Simulation summary

formula, space group, theory, cell volume per atom [A^3/atom]
Na2Sc2PaSe6, C2/m, r²SCAN+rVV10, 25.8